Calculated properties

Calculations on the reaction Zr* + F* + Zn(C2H5)2(g) → Zr(C2H5)* + ZnF(C2H5)(g) at a top Zr atom (originally bonded to already come out onto the surface, 6.4 Å from its site, and has 6 F) on fluorinated monoclinic ZrO2(-111), with 18.0 F per nm² (in a rebuilt form of the surface, 1.33 nm² cell) with rev-vdW-DF2//r2SCAN+rVV10 (remark: not checked against measurements; includes a rearrangement of the surface; the surface has many rebuilt forms, and lower ones may exist; the surface is metastable, as it has a lower form) yield a ligand-uptake reaction energy of 1.41 eV.
With r2SCAN+rVV10, we obtain for the removal of one surface atom as H2O(g) on fully dehydroxylated, siloxane-bridged α-quartz SiO2(0001) following uptake of 3.5 HF/nm² on the clean surface (1.44 nm² supercell) (remark: not checked against measurements; a rebuilt layer, which a real surface needn't reach; an upper bound) a removal energy of the most easily removed site found, with surface species providing any ligands of 1.62 eV.
Calculations on the gas-phase ligand exchange MoO2Br2 + SiH2Cl2 → MoH(O)2Br + SiHBrCl2 with transition-state theory with Eckart tunneling on ωB97M-V//ωB97X-D3(BJ) (remark: not checked against measurements) yield a log10 of the per-collision reaction probability at 100 °C in the high-pressure limit of -21.0, a log10 of the per-collision reaction probability at 200 °C in the high-pressure limit of -17.8, a log10 of the per-collision reaction probability at 300 °C in the high-pressure limit of -15.7 and a log10 of the per-collision reaction probability at 400 °C in the high-pressure limit of -14.2.
With HSE, we obtain for interstitial O near the interfaces of HfO2 over SiO2 on Si(110) (0.7 Å into the amorphous SiO2 from interface 3, the second interface of SiO2 with HfO2, bonded to 1 Hf + 1 O at charge 0, bonded to 3 Hf at charge -2) (remark: one site in one model; one charge is only metastable; a lower state of another sort isn't counted; the defect moves or rebonds away from this site; its depth differs with its charge; this method missed its lab check; includes rebonding) a mass-weighted structural difference between the equilibrium geometries in charge states -1 and -2 of 16.6 amu^½ Å.
Calculations on Na migration by the interstitial mechanism in zinc-blende SiGe (F-43m) (an ordered alloy, path: the lowest for long-range travel, charge +1) with r²SCAN (remark: not checked against measurements) yield a lowest eigenvalue of the saddle-point elastic dipole tensor relative to the orientation-averaged ground state (positive for lattice expansion) of -4.7 eV, a second-largest eigenvalue of the migration dipole tensor P_sad − ⟨P_gs⟩, ground state averaged over its orientations, positive sign for dilation of 5.5 eV and a max. principal value of the migration dipole tensor, transition state minus orientational average of the ground state (> 0 for expansion) of 5.5 eV.
Calculations on the gas-phase reaction Ir(dmae)3 → Ir(dmae)2 + dmae (dmae: 2-dimethylaminoethoxo) with ωB97M-V//PBE0-D3(BJ) (remark: not checked against measurements; the functionals disagree widely) yield an enthalpy of bond dissociation at 298 K of 229.0 kJ mol⁻¹, a G(products) − G(reactants) at 298 K and 1 bar of 150 kJ mol⁻¹, a G(products) − G(reactants) at 500 K and 1 bar of 99 kJ mol⁻¹ and a G(products) − G(reactants) at 700 K and 1 bar of 48 kJ mol⁻¹.
Calculations on H at an interstitial site in low-density amorphous InGaZnO4, ρ = 5.53 g cm⁻³ (charge +1, hydroxyl O bonded to Ga at 1.92 Å and Zn at 1.96 and 2.39 Å, next O at 2.29 Å from H) with r²SCAN (remark: a learned potential made the glass; this method's wavenumbers just missed their lab check) yield a harmonic vibrational frequency of the O-H stretch of 3604 1/cm, an O–H distance of 0.974 Å and a Bader charge of H of 0.60 e.
Calculations on an O atom (bonded to 1 In and 2 Ga; 3.75 Å from the defect) at an O vacancy holding two H (charge +2; as one H on metal and a hydroxyl; the missing O was bonded to 3 In; nearest metals In at 1.9 Å, In at 2.1 Å, In at 2.3 Å, In at 3.1 Å and Ga at 3.3 Å) in a-In–Ga–Zn–O with cation ratio In:Ga:Zn = 2:1:1 with r²SCAN (remark: such values missed their lab check; a learned potential made the glass) yield a ¹⁷O quadrupole coupling constant (C_Q) of 5.67 MHz and an electric-field-gradient (EFG) asymmetry η of 0.80.
With r²SCAN, we obtain for Mg on Si's site next to P on Si's site in beta-Si3N4 (P63/m) (charge -1, C1 symmetry) (remark: further local modes may be missing) a shortest P–N bond length at the defect of 1.569 Å and a total spin magnetic moment of 0 μB.
With rev-vdW-DF2//r2SCAN+rVV10, we obtain for the reaction AcOH → OAc* + H* (by O-H scission; AcOH = acetic acid) on amorphous Al2O3 with 7.2 OH/nm² (surface cell area 1.11 nm²) (remark: r2SCAN+rVV10 missed its lab check on barriers; includes a surface proton's move; one patch of a glass that a learned potential made; the slab has a lower form) a ΔE‡ (from the adsorbed state) of 0.30 eV.
With PBEsol on rescaled r2SCAN geometries, we obtain for cleavage through a sheet of V on Al sites in the (111) plane of cubic Al (Fm-3m) (Γ_V = 3.63 nm⁻² (1 per 4 primitive 2D cells), cell charge q = 0, cleaved between atomic planes spaced by 2.30 Å) (remark: not checked against measurements; may be of another magnetic state) an ideal work of separation to form two relaxed surfaces of 2.25 J/m^2.
With r²SCAN, we obtain for oxygen vacancy near the a-HfO2/a-In2O3 interface (6.5 Å into the amorphous In2O3 from interface 1, total charge +2, reaction: H in the O vacancy + H on a nearby anion → the vacancy + H2) (remark: one path at one site in one model; the reactants have a lower arrangement; not checked against measurements) an E_a (forward) of 0.86 eV.
Calculations on a regular Al–O bond near the amorphous Al2O3/bixbyite In2O3(001) heterojunction (2.0 Å into the amorphous Al2O3 from interface 2, total charge 0, reaction: Al-O + H2 → Al-H + H-O) with RPBE + transition-state theory with a kT/h prefactor (remark: one path at one site in one model; may include a change elsewhere in the stack; an end point may not be fully relaxed; not checked against measurements) yield a log10(k_reverse [s⁻¹]) at 125 °C, incl. ZPE of 8.2 and a log10(k_reverse [s⁻¹]) at 400 °C, incl. ZPE of 10.3.
Calculations on a (-201)-oriented freestanding β-Ga2O3 (C2/m) film 6 cation layers thick (indexed on a 12.2 × 3.0 × 5.8 Å cell, 2×1 cell, with 1 × (O replaced by 2 F) on each face per 45 Å² cell) with r2SCAN+rVV10 (remark: not checked against measurements) yield a layer-averaged bond length for cation layer 1 (layer 1 outermost, both faces averaged) of 1.906 Å, a layer-averaged bond length for cation layer 2 (layer 1 outermost, both faces averaged) of 1.925 Å and a layer-averaged bond length for cation layer 3 (layer 1 outermost, both faces averaged) of 1.931 Å.
With r2SCAN+rVV10, we obtain for the reaction Hf(NMe2)4 → Hf(NMe2)3* + NMe2* (dissociative adsorption) on clean AlN(10-10) (0.93 nm² supercell) (remark: crowded by its periodic images; the saddle covers only a later part of the step) a q_B(reacting Al, TS) of 2.49 e and a q_B(reacting Hf, TS) of 2.44 e.
With r²SCAN, we obtain for a Zn atom (bonded to 4 O; 3.06 Å from the defect) at an O vacancy holding two H (charge +2; as one H on metal and a hydroxyl; the missing O was bonded to 2 In and 2 Zn; nearest metals Zn at 1.8 Å, Zn at 2.3 Å, In at 2.5 Å, In at 2.6 Å and Zn at 2.8 Å) in amorphous oxide of In and Zn in the atomic ratio 1:3 (remark: not checked against measurements; a learned potential made the glass; without the cell's charged background, about 0.2 eV higher per unit of positive charge; with the core hole its sign may differ) an initial-state ΔBE(Zn 1s) vs. the Zn mean in the defect-free film of 0.00 eV and a defect-induced initial-state shift in the Zn 1s binding energy of the same atom of 0.28 eV.
With r²SCAN, we obtain for an O atom (bonded to 1 In, 1 Ga and 2 Zn; 2.94 Å from the defect) at interstitial H (charge -1; as H on metal; nearest metals Zn at 1.6 Å, Ga at 2.2 Å, Zn at 2.7 Å, Ga at 2.9 Å and In at 3.0 Å) in a-In–Ga–Zn–O with cation ratio In:Ga:Zn = 1:3:2 (remark: not checked against measurements; a learned potential made the glass; usually not the lowest form at this charge; without the cell's charged background, about 0.2 eV higher per unit of positive charge; with the core hole its sign may differ) an initial-state ΔBE(O 1s) vs. the O mean in the defect-free film of -0.30 eV and a defect-induced initial-state shift in the O 1s binding energy of the same atom of -0.23 eV.
With ωB97X-D3(BJ), we obtain for the product complex of the gas-phase reaction CoCp2 + SiH(NH2)3 → CoHCp + Si(NH2)3(cyclo[CHCHCHCHCH]) (doublet; second reactant: a molecular model of a hydride on nitride; surface modeled: silicon nitride) a length of the Co–C bond that is cleaved in the reaction of 3.37 Å, a Mayer bond order (MBO) of the Co–C bond cleaved during the reaction of 0.00, a length of the Si–H bond that is cleaved in the reaction of 3.05 Å, a Mayer bond order (MBO) of the Si–H bond cleaved during the reaction of 0.00, a d(Co–H) for the bond formed by the reaction of 1.51 Å and a MBO(Co–H) for the bond formed during the reaction of 0.89.
Calculations on nitrogen interstitial at the Σ75 asymmetric grain boundary (3 -4 0)/(2 -11 10) in face-centered cubic copper, misorientation angle 52.2° (ML-potential energy ranking 2 of 90 (1 = lowest energy), solute loading 1.04 atoms per nm²) with GGA-PBEsol (remark: not checked against measurements; may depend on the cell's size) yield an E_seg relative to the most stable site in bulk Cu (negative if bound) of -0.75 eV.
Calculations on GaCl2(H2O)–NH2 + H3O⁺(aq) (Ga–N acid hydrolysis, GaN cluster model) (hydrolysis reaction, 3 additional explicit waters, etchant concentration 1 mol/L) with r2SCAN-D4/SMD//B3LYP-D4 (remark: this method missed its lab check; the change with temperature is unreliable; the metal has fewer neighbors than in many solids, so may react far more easily than its film; the metal may hold too few waters; ωB97M-V's barriers on metals are below measured ones) yield a log10(k_Eyring/s⁻¹) per bond at 80 °C with 1 mol/L etchant of 2.9 and a log10(k_Eyring/s⁻¹) per bond at 160 °C with 1 mol/L etchant of 3.0.
Calculations on the TS of the protolysis TaI5(g) + HCl(g) → TaClI4(g) + HI(g) (singlet PES) with ωB97X-D3(BJ) yield an absolute frequency of the imaginary mode of 644 1/cm and a total Hirshfeld charge of the reactant 1 fragment of 0.03 e.
Calculations on wurtzite AlN with 25% Gd on the cation sublattice (single-domain, fully relaxed Al36Gd12N48 supercell, one special quasi-random structure) with LDA (remark: not checked against measurements) yield an e33 of 1.91 C/m², an e31 of -0.77 C/m², an e15 of -0.47 C/m² and an e31,f of -1.65 C/m².
Calculations on the reaction Hf(NMe2)4 → Hf(NMe2)3* + NMe2* (with further changes of bonds; Hf(NMe2)4 = tetrakis(dimethylamido)hafnium) on hydroxylated monoclinic HfO2(-111), with 2.3 terminal OH and 2.3 bridging OH per nm² (1.31 nm² cell, gas at 10 Pa) with transition-state theory on ωB97M-V//r2SCAN+rVV10 (remark: r2SCAN+rVV10 missed its lab check on sticking probabilities; with estimated vibrations) yield a log10 of the forward rate constant from the adsorbed state (s⁻¹) at 250 °C of 5.1.
With transition-state theory on rev-vdW-DF2//r2SCAN+rVV10, we obtain for the reaction Ru(EtCp)2 → C14H17Ru* + H* (by C-H scission; Ru(EtCp)2 = bis(ethylcyclopentadienyl)ruthenium) at a full inhibitor layer of butanethiol (bound by BuSH → C4H9* + S* + ½ H2; 2.7 per nm²), less one molecule per cell, on bare (110) face of tungsten (lateral cell area 1.48 nm², under 10 Pa of gas) (remark: not checked against measurements; a spectator ligand has slipped on or left its metal; no path to this product was searched; with estimated vibrations) a log10 of the rate constant of the reverse reaction in s⁻¹ at 250 °C of 0.6.